Nb2WCN2 (P-6m2, #187), (11-20)-oriented surface, 8.8 Å thick film by r²SCAN -> density of states within about 0.2 eV of the Fermi level 0.409 states/eV per atom
ZrTiAg, thin (101)-oriented layer, ca. 10 Å thick, outermost silver exchanged for lithium by optB88-vdW -> density of states within about 0.2 eV of the Fermi level 1.242 states/eV per atom, spin polarisation near the Fermi level 0.99 %, largest spin moment on one atom 0.432 μB
NbWMo, (110) film, about 8 Å thick ({10-10} on the underlying hexagonal axes), with Ta for the outermost W by optB88-vdW -> density of states within about 0.2 eV of the Fermi level 0.955 states/eV per atom
Ta2VFe (Fm-3m, #225) by PBEsol -> density of states within about 0.2 eV of the Fermi level 0.845 states/eV per atom, mean Fermi velocity 3.072 10⁵ m/s, shear modulus (Hill average) 79.38 GPa, Young's modulus (Hill average) 213.6 GPa, elastic constant C11 388.5 GPa, elastic constant C12 150.9 GPa
WCo3 (I4/mmm, #139), (100)-oriented surface, 8.9 Å thick film by PBEsol -> density of states within about 0.2 eV of the Fermi level 1.245 states/eV per atom, spin polarisation near the Fermi level -21.57 %, largest spin moment on one atom 1.283 μB
La2Sc2Bi2P (I4/mmm, #139), (100)-oriented surface, 7.3 Å thick film by r²SCAN -> density of states within about 0.2 eV of the Fermi level 1.153 states/eV per atom
ZrPt2Si2 (P4/nmm), (100) surface, 7.8 Å film by optPBE-vdW -> density of states within about 0.2 eV of the Fermi level 0.475 states/eV per atom
Y2Ni2Sn, thin (100)-oriented layer, roughly 7 angstroms thick, using the ordered phase's crystallographic axes, outermost nickel atoms replaced by copper by BEEF-vdW -> density of states within about 0.2 eV of the Fermi level 0.621 states/eV per atom
Co2ZnSi (Fm-3m, #225), (110)-oriented surface, 7.9 Å thick film by PBEsol -> density of states within about 0.2 eV of the Fermi level 0.776 states/eV per atom
Nb2Al3 (C2/m, #12) by HSE06 -> density of states within about 0.2 eV of the Fermi level 0.318 states/eV per atom
TiMoAlC (P63mc) by PBEsol -> density of states within about 0.2 eV of the Fermi level 0.437 states/eV per atom, shear modulus (Hill average) 130.3 GPa, Young's modulus (Hill average) 314.1 GPa, elastic constant C11 346.2 GPa, elastic constant C12 80.39 GPa, elastic constant C13 107.0 GPa
CoNi3Cu2 (P3m1, #156), (11-20)-oriented surface, 6.2 Å thick film by PBEsol -> density of states within about 0.2 eV of the Fermi level 1.070 states/eV per atom, spin polarisation near the Fermi level -67.47 %, largest spin moment on one atom 1.926 μB
NaCl-type AmP, (110)-oriented surface, 11.9 Å thick film by HSE06 -> density of states within about 0.2 eV of the Fermi level 0.259 states/eV per atom, spin polarisation near the Fermi level 99.92 %, largest spin moment on one atom 5.950 μB
Ta2NbSi2 (P4/mbm, #127), (100)-oriented surface, 13.4 Å thick film by MS-B86bl -> density of states within about 0.2 eV of the Fermi level 0.571 states/eV per atom
B19 TiPd (Pmma, #51), (100)-oriented surface, 6.8 Å thick film by TASK -> density of states within about 0.2 eV of the Fermi level 1.283 states/eV per atom
marcasite-type CoSe2, (010)-oriented surface, 14.3 Å thick film by LDA -> density of states within about 0.2 eV of the Fermi level 0.519 states/eV per atom
Pd5Cu4 (I4/mmm, #139) by HSE06 -> density of states within about 0.2 eV of the Fermi level 0.342 states/eV per atom
MoIr2 (Pnma), (100) surface, 9.5 Å film by GAM -> density of states within about 0.2 eV of the Fermi level 0.994 states/eV per atom
Ag4Cu3 (C2/m, #12), (001)-oriented surface, 7.5 Å thick film by r2SCAN+D4 (remark: doubtful) -> density of states within about 0.2 eV of the Fermi level 0.326 states/eV per atom
VWRu, (100) film, about 8 Å thick, with Os for the outermost Ru by vdW-DF3-opt2 -> density of states within about 0.2 eV of the Fermi level 1.007 states/eV per atom
BaBi3 (Pm-3m, #221), (311)-oriented surface, 6.1 Å thick film by r2SCAN+SOC -> density of states within about 0.2 eV of the Fermi level 0.418 states/eV per atom
CaGa2Sn (Pnma, #62), (100)-oriented surface, 10.7 Å thick film by HISS (remark: doubtful) -> density of states within about 0.2 eV of the Fermi level 0.265 states/eV per atom
In5Sn6 (C2/m, #12), (100)-oriented surface, 9.1 Å thick film by PBEsol (remark: doubtful) -> density of states within about 0.2 eV of the Fermi level 0.448 states/eV per atom
YIrSn (Pnma), (001) surface, 15.9 Å film by HSE06 -> density of states within about 0.2 eV of the Fermi level 0.459 states/eV per atom
Ti8Zn (I4/mmm), (001) surface, 5.9 Å film by BEEF-vdW -> density of states within about 0.2 eV of the Fermi level 1.568 states/eV per atom
ScAu2Si (Cmcm, #63), (110)-oriented surface, 11.1 Å thick film by r2SCAN+SOC -> density of states within about 0.2 eV of the Fermi level 0.484 states/eV per atom
In2Sn (C2/m, #12), (001)-oriented surface, 13.0 Å thick film by r²SCAN (remark: doubtful) -> density of states within about 0.2 eV of the Fermi level 0.396 states/eV per atom
HfZr2Rh2NiAl3 (Amm2, #38) by HSE06 -> density of states within about 0.2 eV of the Fermi level 0.383 states/eV per atom
PuMn2Si2 (I4/mmm, #139) by PBEsol+SOC -> density of states within about 0.2 eV of the Fermi level 1.431 states/eV per atom, largest spin moment on one atom 4.256 μB, largest orbital moment on one atom, in size 2.791 μB
HfIr2Zn (Fm-3m, #225), (110)-oriented surface, 6.6 Å thick film by r²SCAN (remark: doubtful) -> density of states within about 0.2 eV of the Fermi level 0.514 states/eV per atom
Sc3S2 (R-3c), (0001) surface, 8.8 Å film by LDA -> density of states within about 0.2 eV of the Fermi level 1.221 states/eV per atom
Sc4Te4Se (C2/m, #12) by HISS -> density of states within about 0.2 eV of the Fermi level 0.339 states/eV per atom